{"compound": "InCrO3", "space_group": "Pnma", "method": "r2SCAN+U", "NN Cr–O separation [Å]": 1.97, "NN In–O separation [Å]": 2.14}
{"compound": "monoclinic Hg3RbCl7", "space_group": "C2/m, #12", "method": "r2SCAN+rVV10", "NN Hg–Cl separation [Å]": 2.34, "NN Rb–Cl separation [Å]": 3.20}
{"compound": "tetragonal Han blue (BaCuSi4O10)", "space_group": "P4/ncc, #130", "method": "r²SCAN", "NN Si–O separation [Å]": 1.59, "NN Cu–O separation [Å]": 1.92, "NN Ba–O separation [Å]": 2.73}
{"compound": "Ta3NbSe2", "space_group": "P4mm", "method": "r2SCAN+rVV10", "NN Nb–Se separation [Å]": 2.65, "NN Ta–Se separation [Å]": 2.67, "nearest-neighbour spacing d(Ta–Ta) [Å]": 2.83}